La2Ir4CoAs3 (P-4m2), neutral Ir vacancy (site 2 of 3), 30-atom cell, from the pure elements by SevenNet-0 (machine-learned potential) => formation energy 0.6 eV
In2GaP3 (Pmn2_1), neutral phosphorus-on-indium antisite (site 1 of 2), cell size N_atoms = 24 by HSE (remark: doubtful) => computed widest gap near the Fermi level 0.572 eV
Li2TlCl3 (P-4m2) by GGA-PBEsol => elastic constant C33 38.68 GPa, elastic constant C44 11.69 GPa, Poisson's ratio (Hill average) 0.339, longitudinal speed of sound in a polycrystal 3.171 km/s, transverse speed of sound in a polycrystal 1.565 km/s, elastic Debye temperature 185.4 K
Ta5S8, niobium incorporated on the tantalum sublattice (site 1 of 3) in a sheet, 1 out of 10 by r²SCAN => work function 5.9 eV